First-principles data

## interstitial oxygen near the SiO$_2$-on-Si$_{0.75}$Ge$_{0.25}$(001) interface, Si$_{0.75}$Ge$_{0.25}$ strained to Si, d = 3.7 Å into a-SiO$_2$ (interface 2), coordination 1 O + 1 Si for charge 0 and 2 Si for charge -2
TASK results
remark: one site in one model; one charge is only metastable; its depth differs with its charge; the same calculation in HSE06 missed its lab check
transition level above valence band of Si0.75Ge0.25 (0/-1): -0.91 eV

## a-GaZnO (Ga:Zn = 2:1), O atom (bonded to 2 Ga and 1 Zn; 2.87 Å from the defect) at an O vacancy holding one H (charge +1; as H on metal; the missing O was bonded to 2 Ga and 1 Zn; nearest metals Ga at 1.7 Å, Zn at 2.0 Å, Ga at 2.5 Å, Zn at 2.9 Å and Ga at 3.1 Å)
r²SCAN results
remark: not checked against measurements; a learned potential made the glass; includes a lasting rearrangement of the glass; without the cell's charged background, about 0.2 eV higher per unit of positive charge; with the core hole its sign may differ
initial-state O 1s binding-energy shift (relative to its element's mean in the defect-free film): -0.36 eV
initial-state O 1s binding-energy shift (relative to the same atom without the defect): -0.01 eV

## homogeneous gas-phase protolytic reaction between SiH$_2$Cl$_2$ and CH$_3$SH producing SiH$_2$ClSCH$_3$ and HCl
transition-state theory with Eckart tunneling on r²SCAN-D4//ωB97X-D3(BJ) results
remark: the same calculation in ωB97M-V missed its lab check on rates; part of the path wasn't followed, so the barrier may be higher
log10 of the rate constant in cm³ molecule⁻¹ s⁻¹ (100 °C, high-pressure limit): -25.5
log10 of the rate constant in cm³ molecule⁻¹ s⁻¹ (200 °C, high-pressure limit): -23.1
log10 of the rate constant in cm³ molecule⁻¹ s⁻¹ (300 °C, high-pressure limit): -21.5
log10 of the rate constant in cm³ molecule⁻¹ s⁻¹ (400 °C, high-pressure limit): -20.4

## (001) SnF$_4$ surface, reaction Sn(OCH3)3* + F* + CH3OH(g) → Sn(OCH3)4* + HF(g) at a top Sn atom (originally bonded to 6 F), 1.65 nm² supercell
HSE06-D3(BJ)//r²SCAN+rVV10 results
remark: not checked against measurements; a state may be metastable
reaction energy of the ligand's uptake: 0.64 eV

## amorphous Ga-Zn oxide (Ga:Zn = 1:5), O atom (bonded to 1 Ga and 2 Zn; 2.92 Å from the defect) at interstitial H (charge +1; as a hydroxyl; nearest metals Zn at 2.4 Å, Ga at 2.5 Å, Zn at 2.6 Å, Ga at 2.6 Å and Zn at 2.8 Å)
LAK on r²SCAN geometries results
remark: such values missed their lab check; a learned potential made the glass
quadrupole coupling C_Q of ¹⁷O: -3.41 MHz

## the reaction HCOOH* → CHOH* + O* on Mo(321) precovered with 5.4 I per nm², 1.11 nm² cell
rev-vdW-DF2 results
remark: this method missed its lab check on clean surfaces' barriers; the layer rearranges into a higher form than its reference, and a lower one may exist
activation barrier from the adsorbed reactant: 0.20 eV
reverse activation barrier from the separately adsorbed products: 1.17 eV
energy of the transition state less that on the clean surface, both relative to the gas: 1.05 eV

## cleavage of Al(CH$_3$O)I* into Al(CH$_3$O)* + I* on a D0₂₃ ZrAl$_3$(110) slab terminated by Al
rev-vdW-DF2 results
Al-I distance in the transition state (breaking bond): 3.48 Å
magnitude of the transition state's imaginary frequency (rigid slab): 44 cm-1
net Bader charge on the adsorbate in the transition state: -1.17 e
zero-point correction to the forward barrier: -0.02 eV

## freestanding ZrO$_2$ membrane with (001) faces and 6 cation layers, derived from the polar oIII polymorph (Pca2_1), bulk polarization along c, both surfaces with 1 HCl adsorbed apiece per 27 Å² cell, surface polarity assigned as cleaved
r²SCAN on r²SCAN+rVV10 geometries results
remark: not checked against measurements; the film left that phase as it relaxed, and what it became depends on the search; sensitive to the arrangement of H
vacuum level at the polarization's positive face minus that at its negative face: 0.85 eV

## amorphous In2O3, In atom (with a share of the trapped electrons; neighbours O at 2.05, 2.13 and 2.23 Å; nearest metal In at 3.00 Å; 4.37 Å from the defect) at interstitial H (charge -1; as a hydroxyl; nearest metals In at 2.3 Å, In at 2.6 Å, In at 2.7 Å, In at 2.9 Å and In at 3.0 Å)
r²SCAN results
remark: not checked against measurements; a learned potential made the glass; metals trap two of the electrons, and in HSE06 such forms are almost never as stable as charge +1; includes a lasting rearrangement of the glass; without the cell's charged background, about 0.2 eV higher per unit of positive charge; with the core hole its sign may differ
initial-state In 1s binding-energy shift (relative to its element's mean in the defect-free film): 0.78 eV
initial-state In 1s binding-energy shift (relative to the same atom without the defect): 0.29 eV

## Pd atom inserted into amorphous W$_{36}$Si$_{14}$N$_{50}$, relaxation started from the biggest holes in the network, averaged over sites
PBEsol on r²SCAN geometries results
remark: not checked against measurements; a learned potential made the glass; an estimate, as the glass settled further at some sites
solution energy (against bulk Pd): 0.38 eV

## reactant complex of the gas-phase ligand exchange Ni(tmeda)Cl2 + Al(CH3)3 → Ni(tmeda)(CH3)Cl + Al(CH3)2Cl, triplet; tmeda: tetramethylethylenediamine
r²SCAN-D4//ωB97X-D3(BJ) (ωB97X-V for some structures) results
remark: not checked against measurements
enthalpy at 298 K relative to the separated reactants: -77.3 kJ/mol

## diffusion of the interstitial F in bulk CsCl-type RuAl
GGA-PBEsol results
remark: not checked against measurements
migration barrier: 0.12 eV

## theta-Al2O3 (C2/m), Ga on Al's site next to N on O's site, charge 0, spin 1/2, on the Al site with 4 O at a mean 1.77 Å and the O site with 3 Al at a mean 1.79 Å, about C1 symmetry, nucleus: O with 3 Al at 1.75 to 1.88 Å, 2.72 Å from the atom with the most spin
r²SCAN on HSE06 geometries results
quadrupole coupling eQVzz/h of ¹⁷O: 2.79 MHz
net spin on the atom (in its Voronoi cell): 0.016 electrons

## reaction Rh(C2H4)2(acac)* → Rh(C2H4)(acac)* + C2H4* on Rh(111) precovered with 7.6 CO per nm², 1.57 nm² cell, acac: acetylacetonate
RPBE//rev-vdW-DF2 results
remark: the barrier may be far too high, as the path may not begin at the reactant's lowest pose; a lower path may have been missed; any barrier to entering the layer is left out; no saddle was found on the path
energy of the proposed path's top relative to the gas-phase reactant: 2.59 eV

## a-InZnO (In:Zn = 2:1), Zn atom (bonded to 4 O; 3.01 Å from the defect) at interstitial H (charge -1; as H on metal; nearest metals Zn at 1.6 Å, Zn at 2.2 Å, Zn at 2.7 Å, In at 2.8 Å and Zn at 3.0 Å)
LAK on r²SCAN geometries results
remark: such values missed their lab check; a learned potential made the glass; usually not the lowest form at this charge; includes a lasting rearrangement of the glass
quadrupole coupling C_Q of ⁶⁷Zn: 16.4 MHz

## amorphous Ga-Zn oxide (Ga:Zn = 1:1), O atom (neighbours Ga at 1.81 Å (which has 4 O), Ga at 1.84 Å (4 O), Zn at 2.16 Å (4 O)), defect-free, quenched sample 1, 1 eV broadening, energy scale calibrated to ZnO's measured peak
r²SCAN with half a core hole results
remark: such values missed their lab check; a learned potential made the glass
onset of the O K-edge absorption (where the cross-section reaches 0.25 Mb): 532.35 eV
centroid of the O K-edge absorption (over 528 to 548 eV): 539.06 eV
peak energy of the O K-edge absorption (1st of 2 peaks): 537.6 eV
peak energy of the O K-edge absorption (2nd of 2 peaks): 546.8 eV

## H$_2$ adsorbed on the (10-15) surface of Ru precovered with 2.4 Me-amd per nm², 1.69 nm² cell, Me-amd: N,N'-dimethylacetamidinate
RPBE//rev-vdW-DF2 results
remark: the same calculation in rev-vdW-DF2 missed its lab check on clean surfaces; an adsorbed state may be short-lived; it may split as it lands
adsorption energy (negative if bound): -0.11 eV

## cubic Y$_2$O$_3$ (Ia-3), nitrogen on the oxygen site adjacent to nitrogen on the oxygen site, charge +3, spin 1/2, about C1 symmetry, nucleus: N with 1 N at 1.18 Å and 3 Y at 2.42 to 2.78 Å, part of the defect, 1.18 Å from the atom with the most spin
HSE results
isotropic ¹⁴N hyperfine coupling a: 7.81 MHz
axial ¹⁴N hyperfine coupling b (A∥ = a + 2b): 23.6 MHz
quadrupole coupling eQVzz/h of ¹⁴N: 5.13 MHz
field-gradient asymmetry η: 0.08
net spin on the atom (in its Voronoi cell): 0.429 electrons
net s spin on the atom (in its PAW sphere): 0.007 electrons

## gas-phase dissociation SnMe3(NiPr2) → SnMe3 + NiPr2
ωB97M-V//ωB97X-D3(BJ) results
remark: not checked against measurements
bond dissociation energy at 0 K: 2.69 eV

## the aqueous cleavage of the Sn-O bond of Sn(OH)3-OIn(OH)2(H2O) (a cluster model of an oxide of In, Ga, Zn or Sn, such as IGZO or ITO) by OH⁻, 3 further explicit waters, etchant at 1 mol/L, hydrolysis
r²SCAN-D4/SMD//B3LYP-D4 results
remark: this method missed its lab check; the change with temperature is unreliable; the metal has fewer neighbors than in many solids, so may react far more easily than its film; the metal may hold too few waters; ωB97M-V's barriers on metals are below measured ones; forms with a further bridge, which can be much lower, were left out
log10 of the Eyring rate per bond in s⁻¹ (80 °C, 1 mol/L of etchant): 5.5

## rock salt Zn0.67Mg0.33O with In on 4.17% of the cation sites and compensating vacancies on 2.08% of the cation sites, stress-free, one quasi-random Zn29Mg16In2O48 cell
r²SCAN+rVV10 results
volume per cation site: 19.22 Å³

## Zn$_2$SnO$_4$ (P$_{4122}$):Ti_Zn 12.5%, 3.1×10²¹ cm⁻³, periodic supercell, dopant charge state q = 0, site next to 6 O, undoped r2SCAN cell parameters, SOC not included
HSE06 on r²SCAN geometries results
remark: not checked against measurements; the valence band edge is ill-defined
mean energy of the minority-spin Ti d level in the conduction band (above the valence band edge): 6.42 eV
bottom of the minority-spin Ti d level in the conduction band (above the valence band edge): 5.85 eV
top of the minority-spin Ti d level in the conduction band (above the valence band edge): 7.31 eV
filling of the minority-spin Ti d level in the conduction band: 0.0 %
share on Ti of the minority-spin Ti d level in the conduction band: 59 %

## amorphous Al$_2$O$_3$/amorphous InGaZn$_4$O$_7$ heterostructure, O atom (bonded to 3 Zn at 2.00 to 2.07 Å and 1 In at 2.17 Å; 6.0 Å from the defect's centre; 6.9 Å into the amorphous InGaZn4O7 from the interface) at N on O's site with added H (charge +3; spin moment 1 μB; 5.8 Å into the amorphous InGaZn4O7 from the interface) in a stack
r²SCAN ΔSCF on HSE06 geometries results
remark: atoms' shifts narrowly missed their lab check; one small model of the interface; the mean of any spin-split line; includes a wider rearrangement of the stack; atoms move off their sites
core-level O 1s binding-energy shift (relative to the mean line inside the amorphous InGaZn4O7 without the defect): -0.01 eV

## gaseous Sn(dmae), name: (2-dimethylaminoethoxo)tin
ωB97M-V//ωB97X-D3(BJ) results
remark: not checked against measurements
adiabatic ionization energy: 5.40 eV

## diamond-cubic Ge (Fd-3m), S on Ge's site next to Si on Ge's site, at the measured lattice, charge +1, spin 1/2, about Cs symmetry, nucleus: Ge with 4 Ge at 2.44 to 2.45 Å, 6.09 Å from the atom with the most spin, mean of 2 alike
HSE results
net spin on the atom (in its Voronoi cell): 0.022 electrons
net s spin on the atom (in its PAW sphere): 0.003 electrons
net p spin on the atom (in its PAW sphere): 0.010 electrons

## reconstructed OH-terminated amorphous SiO$_2$ after addition of HCl at 0.7 per nm², recoil ejection of HCl from the surface, centre-of-mass kick of 0.5007 eV on HCl away from the surface along its normal, not covalently bonded, Cl lying 0.22 Å below the highest atom, 1.45 nm² cell, 0 K, single run
r²SCAN molecular dynamics results
remark: a learned potential made the glass
rise of the HCl (at 31.3 fs): 0.51 Å
rise of the HCl (at 64.3 fs): 1.01 Å
rise of the HCl (at 100.3 fs): 1.51 Å
rise of the HCl (at 142.3 fs): 2.02 Å
rise of the HCl (at 191.8 fs): 2.51 Å

## Cu (Fm-3m), random substitution of copper by ruthenium, 5.8 defects per 100 lattice sites
GGA-PBEsol results
density of states at the Fermi level: 0.38 states/(eV atom)

## the reaction HMe-amd* → Me-amd* + H* on Al-terminated Ni2Al3(10-11), HMe-amd: N,N'-dimethylacetamidine, Me-amd: N,N'-dimethylacetamidinate
rev-vdW-DF2 results
remark: this method missed its lab check
activation barrier from the adsorbed reactant: 1.05 eV
energy of the transition state relative to the gas-phase reactant: -1.56 eV

## Al_Ga with added F near the a-HfO$_2$/a-InGaZnO$_4$ interface, d$_{int}$ = 1.0 Å (in a-InGaZnO$_4$, from interface #1)
r²SCAN results
remark: one site in one model; the passivant doesn't stay bonded at the defect; includes a wider rearrangement of the stack; not checked against measurements
binding energy (positive if bound) relative to a free F atom (charge 0 before and after): 2.44 eV
binding energy (positive if bound) relative to a free F atom (Fermi level at the VBM of amorphous InGaZnO4): 3.75 eV
binding energy (positive if bound) relative to a free F atom (Fermi level at mid-gap of amorphous InGaZnO4): 3.00 eV

## polar orthorhombic (Pca21) HfO2 with Si on 6.25% of the cation sites and Ti on 6.25% of the cation sites, stress-free, one quasi-random Hf28Si2Ti2O64 cell, single domain, axis 1 the long one and 3 along the polarization as counted from fluorite
r²SCAN+rVV10 results
remark: not checked against measurements; the polar phase is strongly distorted
piezoelectric constant e33: -2.40 C/m²
piezoelectric constant e31: -2.69 C/m²
piezoelectric constant e32: -1.16 C/m²
piezoelectric constant e15: -0.35 C/m²
piezoelectric constant e24: 0.67 C/m²

## surface reaction MoI$_4$_ad → MoI$_3$_ad + I_ad on Si-terminated MoSi$_2$(112) (tetragonal phase) in the presence of 8.1 coadsorbed Cl per nm², supercell area of 1.24 nm²
r²SCAN+rVV10//rev-vdW-DF2 results
remark: the same calculation in rev-vdW-DF2 missed its lab check on clean surfaces' barriers; the layer has a lower arrangement that the search missed; the surface itself rearranges; the layer rearranges into a higher form than its reference, and a lower one may exist; may include a further rebuilding of the surface; no saddle, and the path may rise further
energy of the proposed path's top relative to the gas-phase reactant: 1.15 eV

## SiH2I2 adsorbed on Ru/Si-terminated CsCl-type RuSi(110) precovered with 3.1 PF3 per nm², supercell area of 0.97 nm²
RPBE//rev-vdW-DF2 results
remark: the same calculation in rev-vdW-DF2 missed its lab check on clean surfaces; it may split as it lands
adsorption energy (negative if bound): 0.94 eV
change in adsorption energy from the clean surface (positive if weaker): 1.73 eV